Computed values

Calculations on WS₂ (Pa-3) (external pressure of 3 GPa) with LDA (VWN) (remark: doubtful: it includes the strain energy of another functional's geometry) yield an enthalpy relative to the R3m structure of 642.2 meV/atom.